orthorhombic Ti2Zn5Ge [Pbam, orthorhombic] | DFT-r2SCAN | states at the Fermi level: 0.38 per eV per atom
orthorhombic CrMnB2 [Amm2, orthorhombic] | DFT-r2SCAN | states at the Fermi level: 0.30 per eV per atom
triclinic Au8InSb2 [P-1, triclinic] | DFT-r2SCAN | states at the Fermi level: 0.31 per eV per atom
Ba2Pd3InGa4 [P-4m2] | DFT-r2SCAN | states at the Fermi level: 0.68 per eV per atom
CaPt2Al4 [Pnma] | DFT-r2SCAN | states at the Fermi level: 0.35 per eV per atom
tetragonal SrAu3Ge [I4mm, tetragonal] | DFT-r2SCAN | states at the Fermi level: 0.39 per eV per atom
tetragonal Mg6ZnCrO8 [P4/mmm, tetragonal] | r²SCAN+U | states at the Fermi level: 0.057 per eV per atom
tetragonal CaMg4Cu2 [P4_2/mnm, tetragonal] | DFT-r2SCAN | states at the Fermi level: 0.39 per eV per atom
La3Pt8Cu [R3m] | DFT-r2SCAN | states at the Fermi level: 0.56 per eV per atom
hexagonal Pr5Ru19P12 [P-62m, hexagonal] | DFT-r2SCAN | states at the Fermi level: 0.45 per eV per atom
tetragonal Sr2CuTe2F2 [P-4m2, tetragonal] | DFT-r2SCAN | states at the Fermi level: 0.36 per eV per atom
C40 niobium disilicide [P6_222, hexagonal] | DFT-r2SCAN | states at the Fermi level: 0.34 per eV per atom